First-principles data

| formula | space group | case | theory | result |
|---|---|---|---|---|
| ScTa3Re2 | Imm2 | - | PET-OMAD-S (machine-learned potential) | VRH shear modulus G 68.78 GPa; polycrystalline Young's modulus (Hill) 185.4 GPa; highest phonon frequency at q = 0 for the cell used in the calculation 272.9 cm⁻¹ |
| Al5N2P2As | R3m | (11-20) face, 3.6 Å slab | PBEsol | ionization potential (IP) 5.5 eV |
| KLaAl8 | C2/m | neutral Al vacancy (site 3 of 4), 30-atom cell | PBE | average outward displacement of the defect's nearest neighbors -0.174 Å; maximum host-atom displacement 0.331 Å |
| AlB3N4 | - | free-standing 2D crystal | r2SCAN | computed bandgap 4.6 eV |